First-principles data

[PBE] Li7PS2 in P3m1: magnetic moment per atom = 0.00 μ_B/atom
[r2SCAN] LiHg2Tl in Fm-3m: magnetic moment per atom = 0.00 μ_B/atom
[r2SCAN+rVV10] Ac2Ni2I in P-6m2: magnetic moment per atom = 0.00 μ_B/atom
[r2SCANh] K2HgCdSb2 in P-4m2: magnetic moment per atom = 0.00 μ_B/atom
[r2SCAN+rVV10] ordered Rb2Ba0.5Sr0.5Ag in R3m: magnetic moment per atom = 0.00 μ_B/atom
[r2SCAN] thorium monosulfide in P63/mmc: magnetic moment per atom = 0.00 μ_B/atom
[r2SCAN] ordered KTa0.5Nb0.5O3 in Pm: magnetic moment per atom = 0.00 μ_B/atom
[r2SCAN+rVV10] NaCaSb in P4/nmm: magnetic moment per atom = 0.00 μ_B/atom
[r2SCAN+rVV10] Pd2OCl2 in I41/amd: magnetic moment per atom = 0.00 μ_B/atom
[r2SCAN] MgB8O6 in R-3m: magnetic moment per atom = 0.00 μ_B/atom
[r2SCAN] Ti2Sn in I4/mmm: magnetic moment per atom = 0.00 μ_B/atom
[r2SCAN+rVV10] Li2Si6O13 in Cc: magnetic moment per atom = 0.00 μ_B/atom
[r2SCAN+rVV10] KIr2Sb2 in I4/mmm: magnetic moment per atom = 0.00 μ_B/atom
[r2SCAN+rVV10] Li3B4C4 in P-6m2: magnetic moment per atom = 0.00 μ_B/atom
[r2SCAN] BaNiSb in P-6m2 (remark: the magnetic order is undecided): magnetic moment per atom = 0.06 μ_B/atom
[r2SCAN+rVV10] ZrSn2SeS5 in P3m1: magnetic moment per atom = 0.00 μ_B/atom
[HSE06+D3] InAlS3 in Cc: magnetic moment per atom = 0.00 μ_B/atom
[r2SCAN+rVV10] (HF)(NF3) in P21: magnetic moment per atom = 0.00 μ_B/atom
[r2SCAN] TbZn in Pm-3m (remark: 4f moments left out): magnetic moment per atom = 0.10 μ_B/atom; vs experimental value: saturation moment per atom 4.18 μB (CsCl type)
[r2SCAN+rVV10] sodium stannite in P21/c: magnetic moment per atom = 0.00 μ_B/atom
[r2SCAN] Li2MgGa in Fm-3m: magnetic moment per atom = 0.00 μ_B/atom
[r2SCAN+rVV10] sodium thioantimonite in R3c: magnetic moment per atom = 0.00 μ_B/atom
[r2SCAN] Ba2IrNbO6 in P4/mmm: magnetic moment per atom = 0.00 μ_B/atom
[r2SCAN+rVV10] BPH2 in P3m1: magnetic moment per atom = 0.00 μ_B/atom
[rev-vdW-DF2] Ga2SeS in P63mc: magnetic moment per atom = 0.00 μ_B/atom
[r2SCAN] Sr2Ga2S in R-3m: magnetic moment per atom = 0.00 μ_B/atom
[r2SCAN] BaAu4 in I4/mmm: magnetic moment per atom = 0.00 μ_B/atom
[PBEsol] TiRuTe in F-43m: magnetic moment per atom = 0.00 μ_B/atom
[HSE06] Rb2AgInF6 in Fm-3m: magnetic moment per atom = 0.00 μ_B/atom
[optB86b-vdW] nitryl chloride in Cmcm: magnetic moment per atom = 0.00 μ_B/atom
[HSE06] CsCu3S2 in P-3m1: magnetic moment per atom = 0.00 μ_B/atom
[r2SCAN] LaPS in Pnma: magnetic moment per atom = 0.00 μ_B/atom